Computed values

Formula  Symmetry  Method  Result
rhombohedral TmH2Cl  R-3m, no. 166  r²SCAN+rVV10  average Bader volume of Tm 13.1 Å^3; average Bader volume of H 7.0 Å^3; average Bader volume of Cl 27.2 Å^3
triclinic C20H14Cl6Hg3N4  P-1, no. 2  r²SCAN+rVV10  average Bader volume of Hg 21.8 Å^3; average Bader volume of C 10.4 Å^3; average Bader volume of N 13.5 Å^3; average Bader volume of H 6.6 Å^3; average Bader volume of Cl 31.3 Å^3
CaTi4(PO4)6  R-3  DFT (r2SCAN)  average Bader volume of Ca 13.3 Å^3; average Bader volume of Ti 6.8 Å^3; average Bader volume of P 2.7 Å^3; average Bader volume of O 15.7 Å^3
tetragonal AgGaSiSe4  I-4, no. 82  r²SCAN+rVV10  average Bader volume of Ag 22.4 Å^3; average Bader volume of Ga 14.6 Å^3; average Bader volume of Si 8.8 Å^3; average Bader volume of Se 32.1 Å^3
orthorhombic PdGe3Te4  Imm2, no. 44  r²SCAN+rVV10  average Bader volume of Pd 20.0 Å^3; average Bader volume of Ge 19.2 Å^3; average Bader volume of Te 29.5 Å^3
monoclinic C12H10Cl3P  C2/c, no. 15  r²SCAN+rVV10  average Bader volume of C 11.5 Å^3; average Bader volume of H 6.4 Å^3; average Bader volume of P 6.8 Å^3; average Bader volume of Cl 30.0 Å^3
monoclinic BiMgS2Cl  C2/m, no. 12  DFT (r2SCAN)  average Bader volume of Bi 23.1 Å^3; average Bader volume of Mg 5.8 Å^3; average Bader volume of S 27.8 Å^3; average Bader volume of Cl 30.8 Å^3
monoclinic Ba2Ag2Zn  C2/m, no. 12  DFT (r2SCAN)  average Bader volume of Ba 32.0 Å^3; average Bader volume of Ag 34.9 Å^3; average Bader volume of Zn 26.1 Å^3
cubic MgMn2Te4  Fd-3m, no. 227  r²SCAN+rVV10  average Bader volume of Mg 7.6 Å^3; average Bader volume of Mn 13.2 Å^3; average Bader volume of Te 41.6 Å^3
orthorhombic CsTl2AgTe2  Pmc21, no. 26  r²SCAN+rVV10  average Bader volume of Cs 38.9 Å^3; average Bader volume of Tl 31.5 Å^3; average Bader volume of Ag 25.3 Å^3; average Bader volume of Te 44.5 Å^3
orthorhombic ScPt  Cmcm, no. 63  DFT (r2SCAN)  average Bader volume of Sc 10.6 Å^3; average Bader volume of Pt 26.6 Å^3
Mg8RhBi2  C2/m  DFT (r2SCAN)  average Bader volume of Mg 9.2 Å^3; average Bader volume of Rh 68.0 Å^3; average Bader volume of Bi 55.8 Å^3
tetragonal Zr2Cu2In  P4/mbm, no. 127  DFT (r2SCAN)  average Bader volume of Zr 15.3 Å^3; average Bader volume of Cu 17.9 Å^3; average Bader volume of In 23.3 Å^3
LaPtAuIn2  P4/nmm  DFT (r2SCAN)  average Bader volume of La 23.8 Å^3; average Bader volume of Pt 28.0 Å^3; average Bader volume of Au 26.0 Å^3; average Bader volume of In 19.8 Å^3
CuInCr4S8  R3m  DFT (r2SCAN)  average Bader volume of Cu 14.3 Å^3; average Bader volume of In 14.4 Å^3; average Bader volume of Cr 10.6 Å^3; average Bader volume of S 23.5 Å^3
trigonal TaNbCSe2  P3m1, no. 156  r²SCAN+rVV10  average Bader volume of Ta 11.9 Å^3; average Bader volume of Nb 12.0 Å^3; average Bader volume of C 12.1 Å^3; average Bader volume of Se 25.3 Å^3